Computed values

We ran DFT-LDA on Cs2KI3 (P-3m1) (remark: doubtful: it includes the strain energy of another functional's geometry) and found that its enthalpy of formation is -1.77 eV atom⁻¹. We ran SOGGA11 on Ta2RhPd (P4/mmm) and found that its V/N is 16.2 Å³/atom. When In4Al2NSb2As3 (Pm) is calculated with HSE06 hybrid DFT, the enthalpy of mixing ΔH_mix from the Pm end members In4Al2NSb5 and In4Al2NAs5 is 20.06 meV/atom. We ran DFT (PBEsol) on MgCd2HgSe4 (I-42m) (+2.4% biaxial strain in the (001) plane, other dimensions held) and found that its strain energy is 9.999 meV/atom and its half-trace of the in-plane stress tensor (compression negative) is 2.285 GPa. When monoclinic CdSnO3 (P2_1/m, no. 11) (-2.25% uniaxial strain along [010], other dimensions held) is calculated with r2SCAN meta-GGA (remark: without LO-TO splitting), the maximum zone-center phonon frequency (no LO-TO splitting) is 695 1/cm. We ran PET-OMat-S+D3(BJ) (machine-learned potential) on Mg2SnGeN4 (Pmn21) (remark: without LO-TO splitting) and found that its maximum zone-center phonon frequency (no LO-TO splitting) is 707 1/cm. We ran DFT (PBEsol) on Pd6In3Ti2Ga (Cmmm) and found that its theoretical energy gap is 0.00 eV. When orthorhombic Al2O3 (Cmc2_1, no. 36) (+1% biaxial strain in the (001) plane) is calculated with PET-OMat-S (machine-learned potential), the mean κ_lat (T = 300 K) is 32.30 W m-1 K-1 and the isotopically pure lattice thermal conductivity κ_pure at 300 K, averaged over x, y and z is 32.37 W m-1 K-1. As measured, unstrained Al2O3 (phase not stated) has a thermal conductivity of 29 W/(m K). When rhombohedral Ge2Ga2Se5 (R3m, no. 160) is calculated with rVV10, the enthalpy of formation is -0.35 eV atom⁻¹. When monoclinic Hf2TaNb3C4 (C2, no. 5) is calculated with r2SCAN meta-GGA, the enthalpy of formation is -0.80 eV atom⁻¹. When monoclinic Sr2Al2O5 (C2/m, no. 12) is calculated with r2SCAN meta-GGA, the theoretical energy gap is 4.74 eV. We ran optPBE-vdW on monoclinic SnZrS3Se (Cm, no. 8) and found that its enthalpy of formation is -1.00 eV atom⁻¹. When tetragonal Ga4AsSb3 (P-4m2, no. 115) (on the lattice of Al4AsSb3) is calculated with SCAN0, the theoretical energy gap is 1.08 eV. When unstrained GaAs0.25Sb0.75 (alloy, F-43m) is measured, the band gap is 0.68 eV (polycrystal, 300 K, optical). When rhombohedral Si4As7N (R3, no. 146) is calculated with r2SCAN meta-GGA, the enthalpy of formation is 0.13 eV atom⁻¹. We ran r2SCAN+rVV10 on tetragonal InAgCu2Sn8 (I4/mmm, no. 139) and found that its V/N is 24.7 Å³/atom. We ran MACE-MPA-0 (machine-learned potential) on Ta4Nb (R-3m) and found that its B0 is 191 GPa.